DFT results

Calculations on the (11-1) facet of Ge2 O6 Zr1 in C2/c (O termination above Ge, from the bulk band edges) with DFT-HSE06 yield a VBM depth below vacuum of 9.45 eV.
Calculations on the (001) surface of Rh2IrGa3 in P4/mmm (ending in half a plane of Ga over Rh, Ga and Ir) with DFT-r2SCAN yield a surface energy γ of 1.51 J m⁻².
With DFT-r2SCAN, we obtain for a neutral Sr vacancy in Sr6HfO8 in Fm-3m (Sr-rich) an E_f of 8.54 eV.
Calculations on the (V_In + N_O) complex in Ga1 In1 O4 Zn1 in P2/m (ordered mixed crystal) with DFT-HSE06 (remark: N_O–v_In(+2) may not be converged; the host may rearrange around N_O(+2); the host may rearrange around v_In(0)) yield an E_bind for (N_O-V_In)^2+ from N_O^2+ + V_In^0 (positive means attraction) of 5.99 eV.
Calculations on the (H_i + P_Ge) complex in zinc-blende SiGe (ordered mixed crystal) with DFT-HSE06 yield an E_bind for (P_Ge-H_i)^0 from P_Ge^+ + H_i^- (positive means attraction) of 0.85 eV.
With r²SCAN+rVV10, we obtain for the (023) facet of Bi4 Mg1 Ni2 in Cmcm (Bi termination above Bi, MgBi, Ni and NiBi) a WF of 3.90 eV.
With r²SCAN+rVV10 with HSE06 band edges, we obtain for the V_Se defect in Ge4 Se9 in Pca21 (Wyckoff 4a (0.15, 0.3, 0.09), at the chemical potential limit that most favors the defect) (remark: further charges may be stable) an energy of defect formation with the Fermi level at the gap centre of 1.20 eV.
With r²SCAN with HSE06 band edges, we obtain for C on P's site in ZnSnP14 in Pnma (site 8d at 0.02 0.58 0.85, in the growth that favours it most) an energy of defect formation with the Fermi level at the gap centre of 1.86 eV.
Calculations on a chemically disordered alloy of LaLuxSc1−xO3 (x = 0.375) in Pnma with DFT-r2SCAN yield a ΔE_mix of 7.3 meV per atom, a regular-solution interaction parameter of 0.156 eV per shared site, a mass density of 6.74 g cm⁻³ and a relative volume of mixing ΔV_mix/V_Vegard of 0.1 %.
With r²SCAN with HSE06 band edges, we obtain for the Sr_Ag defect in Ag1 Ga1 Se4 Zn2 in I-42m (at the defect's most favorable μ limit) a defect formation energy at the valence band maximum (q = +1) of 0.68 eV and a defect formation energy at the valence band maximum (q = 0) of 2.50 eV.
With DFT-HSE06, we obtain for the (100) facet of MgSc2S4 thiospinel (half a layer of Mg termination above 2 S, from the bulk band edges) a VBM depth below vacuum of 6.33 eV.
With r²SCAN+rVV10 with HSE06 band edges, we obtain for the N_Se defect in Ag2 Cd1 S3 Se1 Sn1 in Cm a number of unpaired spins in charge state 0 of 1 and a number of unpaired spins in charge state -1 of 0.00.
With r²SCAN with HSE06 band edges, we obtain for Mo vacancy in MoTeO6 in R-3 a number of unpaired spins in charge state +4 of 2, a number of unpaired spins in charge state +2 of 0.00 and a number of unpaired spins in charge state +1 of 1.
Calculations on the (011) facet of Au2 F8 Ni1 in P21/c (F termination above F, Au, F and F) with r²SCAN+U yield a Ni magnetic moment (topmost sites, within atomic spheres) of 1.73 μB.
Calculations on Ni on As's site in Ag3AsS4 in Pmn21 with DFT-HSE06 yield an ε(0/−) − Ev of 0.52 eV, an Ec − ε(0/−) of 1.04 eV, an ε(−/2−) − Ev of 1.02 eV and an Ec − ε(−/2−) of 0.54 eV.
With DD-RSH-CAM, we obtain for K on Ba's site in BaSiN2 in Cmce (remark: further charges may be stable) an ε(0/−) − Ev of 0.61 eV and an Ec − ε(0/−) of 4.18 eV.